Simulation summary

| Formula | Symmetry | System | Theory | Remark | Result |
|---|---|---|---|---|---|
| MgZn5S5Se | Pm | neutral sulfur vacancy (V(S)) (site 5 of 5), 24-atom host supercell, chemical potentials taken from the elemental phases | r2SCAN+D4 | - | E_form 4.27 eV |
| CdBiSb | P1 | neutral Bi-on-Cd antisite (site 2 of 2), 36-atom cell, from the pure elements | DFT (r2SCAN) | - | E_form 0.22 eV |
| Y4PSe2S | P2/m | chlorine on the sulfur site (Cl(S)), on 1 of 4 sublattice sites | r2SCAN+SOC | doubtful: it includes the strain energy of another functional's geometry | substitutional energy 1.82 eV |
| LaCuS2 | P2_1/c | tellurium on the sulfur site (Te(S)) (3-fold site), on 1 of 16 sublattice sites | hybrid DFT (HSE06) | - | calculated largest E_g near the Fermi energy 1.961 eV; calculated energy separation between the highest filled and lowest empty states 1.961 eV |
| In3GaAl2N6 | C2 | - | DFT (r2SCAN) | - | lattice parameter a 10.41 Å; b 4.692 Å; cell parameter along the c axis 6.680 Å |
| KBaHgSb | F-43m | (110)-oriented surface, film thickness 8.7 Å | N12-SX | - | calculated minimum direct band gap 0.752 eV |
| LiAg2BiCl6 | R3 | neutral silver vacancy (V(Ag)) (site 1 of 2), supercell size: 30 atoms | DFT (LDA) | - | calculated largest E_g near the Fermi energy 2.547 eV; calculated energy separation between the highest filled and lowest empty states 0.000 eV |
| Sc5Bi3O4S8 | Imm2 | - | DFT (LDA) | doubtful: it includes the strain energy of another functional's geometry | ΔH_f -1.95 eV/atom |
| dicalcium aluminate | Ima2 | selenium on the aluminum site (Se(Al)) (4-fold site), on 1 of 8 sublattice sites | AM05 | - | total spin magnetic moment of the cell 0.999 μ_B; maximum site-projected spin moment 0.361 μ_B |
| CaTiIr2Ge | I-4m2 | (100)-oriented surface, film thickness 4.0 Å | PET-OMAD-S (machine-learned potential) | - | γ_surf 1.42 J m⁻² |
| Zr5TiN6 | P-6 | - | DFT (r2SCAN) | - | calculated density 6.410 g/cm3; avg. NN distance r_NN 2.192 Å; lattice parameter a 5.408 Å; cell parameter along the c axis 6.013 Å; average distance between Ti and its 3 nearest neighbours 2.167 Å; average distance between Zr and its 3 nearest neighbours 2.227 Å |
| AgSe2O5 | P-1 | neutral selenium vacancy (V(Se)) (site 2 of 2), supercell size: 32 atoms | HSE06+D3(BJ) | - | total spin magnetic moment of the cell 0.000 μ_B; maximum site-projected spin moment 0.567 μ_B |